We ran transition-state theory on rev-vdW-DF2//r²SCAN+rVV10 on the reaction HfCl4 → HfCl3* + Cl* at a full inhibitor layer of (dimethylamino)dimethyl(3,3,3-trifluoropropyl)silane (bound by SiMe2(C2H4CF3)(NMe2) → SiC6H13NF3* + CH3*; 1.3 per nm²), less one molecule per cell, on W(110) (clean surface) (surface cell area 1.48 nm², p = 10 Pa) (remark: not checked against measurements; with estimated vibrations) and found that its log10 of the rate constant of the reaction from the adsorbed state in s⁻¹ (250 °C) is 10.8. We ran transition-state theory on ωB97M-V//r²SCAN+rVV10 on the reaction Mo(CO)5* + H2 → Mo(CO)4(H2)* + CO on methylated amorphous SiO2 (a model of SiOCH), with 2.8 Si-CH3 and 1.4 OH per nm², carrying the product of Mo(CO)6 → Mo(CO)5* + CO (surface cell area 1.45 nm², p = 10 Pa) (remark: not checked against measurements; one patch of a glass that a learned potential made; the ligand could probably leave far faster unaided; the slab may have a lower form) and found that its log10 of the rate constant of the reaction from the adsorbed state in s⁻¹ (250 °C) is 2.1. When the reaction Ru(tmm)(CO)3 → Ru(tmm)(CO)2* + CO (Ru(tmm)(CO)3 = tricarbonyl(trimethylenemethane)ruthenium) on amorphous MoO3 with 4.1 OH/nm² (model of the native oxide on Mo) (surface cell area 1.46 nm², p = 10 Pa) is calculated with transition-state theory on optB88-vdW//r²SCAN+rVV10 (remark: r2SCAN+rVV10 missed its lab check on sticking probabilities; an approximate top, which may be no true saddle; its electronic state is in doubt; one patch of a glass that a learned potential made), the log10 of the rate constant of the reaction from the adsorbed state in s⁻¹ (250 °C) is 0.5. When the reaction Hf(NMe2)4 → Hf(NMe2)3* + NMe2* (Hf(NMe2)4 = tetrakis(dimethylamido)hafnium) at a full inhibitor layer of aniline (bound by aniline → C6H6N* + ½ H2; 3.9 per nm²), less one molecule per cell, on bare TaN(100) (cubic, distorted) (surface cell area 1.54 nm², p = 10 Pa) is calculated with transition-state theory on optB88-vdW//r²SCAN+rVV10 (remark: not checked against measurements; a structure isn't fully relaxed; an upper limit; from a constrained structure, not a true saddle; its electronic state is in doubt; the ideal slab's distortion is peculiar to this cell; the true top may be higher; with estimated vibrations), the log10 of the rate constant of the reaction from the adsorbed state in s⁻¹ (250 °C) is -22.7. When the reaction [C12H28NSi]* + Ru(EtCp)2 → EtCp* + [C12H28NSi]Ru(EtCp)* (Ru(EtCp)2 = bis(ethylcyclopentadienyl)ruthenium) at a full inhibitor layer of (dimethylamino)dimethyl(octyl)silane (bound by SiMe2(nOct)(NMe2) → SiC12H28N* + ½ H2; 1.1 per nm²), less one molecule per cell, on bare TiN(100) (1.78 nm² cell, gas at 10 Pa) is calculated with transition-state theory on rev-vdW-DF2//r²SCAN+rVV10 (remark: not checked against measurements; from a constrained structure, not a true saddle; its electronic state is in doubt; with estimated vibrations), the log10 of the rate constant of the reaction from the adsorbed state in s⁻¹ (250 °C) is -35.5. When the reaction O-H* + HfCp(NMe2)3 → O-Hf(C5H5)(NMe2)2* + HNMe2 (HfCp(NMe2)3 = (cyclopentadienyl)tris(dimethylamido)hafnium) at a full inhibitor layer of trimethoxy(phenyl)silane (bound by SiPh(OMe)3 + H* → SiC8H11O2* + CH4O; 2.5 per nm²) on a-HfO2 (6.7 OH/nm²) (surface cell area 1.19 nm², p = 10 Pa) is calculated with transition-state theory on HSE06-D3(BJ)//r²SCAN+rVV10 (remark: not checked against measurements; a structure isn't fully relaxed; from a constrained structure, not a true saddle; one patch of a glass that a learned potential made; with estimated vibrations), the log10 of the rate constant of the reaction from the adsorbed state in s⁻¹ (250 °C) is -50.2. When the reaction Ru(acac)2(CO)2 → Ru(acac)(CO)2* + acac* (Ru(acac)2(CO)2 = bis(acetylacetonato)dicarbonylruthenium) at a full inhibitor layer of aniline (bound by aniline → C6H6N* + ½ H2; 5.4 per nm²), less one molecule per cell, on Cu(111) (clean surface) (surface cell area 1.48 nm², p = 10 Pa) is calculated with transition-state theory on optB88-vdW//r²SCAN+rVV10 (remark: not checked against measurements; a higher saddle may lie on the way; a surface atom is drawn up, over an unknown barrier; an unconfirmed saddle; the inhibitors move aside, over an unknown barrier; with estimated vibrations), the log10 of the rate constant of the reaction from the adsorbed state in s⁻¹ (250 °C) is -9.0. When the reaction HfCp(NMe2)3 → Hf(C5H5)(NMe2)2* + NMe2* (HfCp(NMe2)3 = (cyclopentadienyl)tris(dimethylamido)hafnium) at a full inhibitor layer of butyl(dimethylamino)dimethylsilane (bound by SiMe2(nBu)(NMe2) → SiC8H20N* + ½ H2; 1.9 per nm²) on Ru(0001) (clean surface) (surface cell area 1.57 nm², p = 10 Pa) is calculated with transition-state theory on optB88-vdW//r²SCAN+rVV10 (remark: not checked against measurements; the inhibitors move aside, over an unknown barrier; with estimated vibrations), the log10 of the rate constant of the reaction from the adsorbed state in s⁻¹ (250 °C) is -15.7. We ran transition-state theory on rev-vdW-DF2//r²SCAN+rVV10 on the reaction MoCl5 → MoCl5* (in which the surface's O-H bond parts) on GaN(0001) with 3/4 ML OH and 1/4 ML H2O on the top-layer Ga atoms (surface cell area 1.05 nm², p = 10 Pa) (remark: this method missed its lab check on sticking probabilities; a lower, reacted state exists; from a constrained structure, not a true saddle; includes a surface proton's move; the polar slab has an unscreened field; the slab has a lower form; with estimated vibrations) and found that its log10 of the rate constant of the reaction from the adsorbed state in s⁻¹ (250 °C) is 0.4. When the reaction MoCl5 → MoCl4* + Cl* (opening one of the surface's Si-Si bonds) on 2×1-reconstructed Si(100) with both atoms of each dimer terminated by one Cl apiece (surface cell area 1.18 nm², p = 10 Pa) is calculated with transition-state theory on optB88-vdW//r²SCAN+rVV10 (remark: r2SCAN+rVV10 missed its lab check on sticking probabilities; a spin crossing wasn't calculated; an upper limit; with estimated vibrations), the log10 of the rate constant of the reaction from the adsorbed state in s⁻¹ (250 °C) is -5.7. When the reaction O-H* + RuCp2 → O-Ru(C5H5)* + CpH (RuCp2 = bis(cyclopentadienyl)ruthenium) on a-InGaZnO4 (6.9 OH/nm²) (surface cell area 1.16 nm², p = 10 Pa) is calculated with transition-state theory on rev-vdW-DF2//r²SCAN+rVV10 (remark: this method missed its lab check on sticking probabilities; one patch of a glass that a learned potential made; the slab has a lower form; with estimated vibrations), the log10 of the rate constant of the reaction from the adsorbed state in s⁻¹ (250 °C) is -5.2. When the reaction InCp → C5H4In* + H* (by C-H scission; InCp = (cyclopentadienyl)indium) at a full inhibitor layer of aniline (bound by aniline → C6H6N* + ½ H2; 2.6 per nm²) on bare Mo(110) (1.54 nm² cell, gas at 10 Pa) is calculated with transition-state theory on rev-vdW-DF2//r²SCAN+rVV10 (remark: not checked against measurements; an unconfirmed saddle; the inhibitors move aside, over an unknown barrier; with estimated vibrations), the log10 of the rate constant of the reaction from the adsorbed state in s⁻¹ (250 °C) is -6.4. When the reaction Ru(tmm)(CO)3 → Ru(CO)3* + tmm* (Ru(tmm)(CO)3 = tricarbonyl(trimethylenemethane)ruthenium) on NiAl (110), bare (surface cell area 0.92 nm², p = 10 Pa) is calculated with transition-state theory on optB88-vdW//r²SCAN+rVV10 (remark: r2SCAN+rVV10 missed its lab check on sticking probabilities; a higher saddle may lie on the way; the adsorbed molecule has a nearly broken bond; the saddle covers only part of the step; the saddle may be that of another motion), the log10 of the rate constant of the reaction from the adsorbed state in s⁻¹ (250 °C) is 11.5. We ran transition-state theory on optB88-vdW//r²SCAN+rVV10 on the reaction O-H* + Hf(NMe2)4 → O-Hf(NMe2)3* + HNMe2 (Hf(NMe2)4 = tetrakis(dimethylamido)hafnium) at a full inhibitor layer of 3-hexyne (bound by hexyne + H* → C6H11*; 2.8 per nm²) on model of the native oxide film on cobalt, wurtzite CoO(0001) with bridging OH at a surface density of 5.7 nm⁻² (surface cell area 1.40 nm², p = 10 Pa) (remark: not checked against measurements; from a constrained structure, not a true saddle; this method nearly closes the oxide's gap; with estimated vibrations) and found that its log10 of the rate constant of the reaction from the adsorbed state in s⁻¹ (250 °C) is -29.4. When the reaction Co(CO)2* + H2 → CoH(CO)2* + H* (with that H on an atom that held the fragment) on amorphous Al2O3 with 7.2 OH per nm² after the reaction O-H* + CoCp(CO)2 → O-Co(CO)2* + CpH (surface cell area 1.11 nm², p = 10 Pa) is calculated with transition-state theory on HSE06-D3(BJ)//r²SCAN+rVV10 (remark: not checked against measurements; one patch of a glass that a learned potential made; the slab has a lower form; with estimated vibrations), the log10 of the rate constant of the reaction from the adsorbed state in s⁻¹ (250 °C) is 2.9. We ran transition-state theory on HSE06-D3(BJ)//r²SCAN+rVV10 on the reaction Mo(CO)3(cht·H)* + H2 → MoH(CO)3(cht·H)* + H* (with that H on an atom that held the fragment) on amorphous WO3 with 4.1 OH per nm² (a model of tungsten's native oxide), carrying the product of O-H* + Mo(cht)(CO)3 → O-Mo(CO)3(cht·H)* (surface cell area 1.46 nm², p = 10 Pa) (remark: not checked against measurements; a lower path may exist; an unconfirmed saddle; one patch of a glass that a learned potential made; the precursor's own reaction is doubtful; with estimated vibrations) and found that its log10 of the rate constant of the reaction from the adsorbed state in s⁻¹ (250 °C) is -1.2.